{"compound": "cubic Sr₄SnAs₄", "space_group": "P-43n, No. 218", "method": "r2SCAN+rVV10", "bulk modulus [GPa]": 46}
{"compound": "tetragonal AgCd₂GaS₄", "space_group": "I-42m, No. 121", "method": "r2SCAN+rVV10", "shear modulus [GPa]": 18, "Young's modulus [GPa]": 49}
{"compound": "tetragonal Nb₄CoSi", "space_group": "P4/mcc, No. 124", "method": "PBEsol", "mean surface energy of the equilibrium shape [J/m²]": 2.696, "flatness of the equilibrium shape": 1.02, "elongation of the equilibrium shape": 1, "sphericity of the equilibrium shape": 0.97, "formation energy of a 5 nm particle [eV per atom]": -0.068}
{"compound": "monoclinic Sr₃La₄O₉", "space_group": "Cc, No. 9", "method": "HSE06", "least vertical distance from the electrons' band to the next, near its edge, in HSE06, up to 5 eV [eV]": 0.05}
{"compound": "orthorhombic Nb₄O₅", "space_group": "Cmmm, No. 65", "method": "r2SCAN", "calculated band gap [eV]": 0.0}
{"compound": "(011) orthorhombic Cu₁₁Ga₃ surface", "space_group": "Amm2, No. 38", "method": "r2SCAN", "surface energy [J/m²]": 1.4}
{"compound": "monoclinic Zr₅O₂N", "space_group": "C2/c, No. 15", "system": "Bᵢ center", "method": "r2SCAN", "binding energy of one added B atom [eV]": 0.62, "volume that one added B atom takes up [Å³]": 6.0, "change of the cell's net moment with one B atom added [μB]": 0.00}
{"compound": "monoclinic LaIrO₄", "space_group": "P2₁/c, No. 14", "method": "r2SCAN", "largest atomic moment [μB]": 0.49, "magnetisation [T]": 0.00, "lead of parallel spins over the best other order [meV per magnetic atom]": -46}
{"compound": "orthorhombic Ta₄NbRe₃", "space_group": "Pmmm, No. 47", "method": "revTPSS", "volume [Å³ per atom]": 16}
{"compound": "Hf5TiN6", "space_group": "C2/m", "method": "r2SCAN", "volume [Å³ per atom]": 11}
{"compound": "monoclinic Ag₂HgSnSe₂S₂", "space_group": "C2, No. 5", "method": "HSE06", "calculated least direct gap [eV]": 0.75, "calculated band gap with spin-orbit coupling [eV]": 0.71}
{"compound": "(111) cubic Pd₃Se₄ surface", "space_group": "Fd-3m, No. 227", "method": "RPBE", "adsorption energy of OH by RPBE [eV]": 0.86, "adsorption energy of OOH by RPBE [eV]": 3.84, "adsorption energy of OH less that of OOH by RPBE [eV]": -2.979}